Calculated properties

hexagonal SrAuAg (space group P-6m2)
functional: DFT-HSE06
calculated band-gap energy: 0.00 eV

CoPtCu2 (space group I4/mmm), (100) surface, 7.3 Å film
functional: PBEsol+DMFT
calculated band-gap energy: 0.00 eV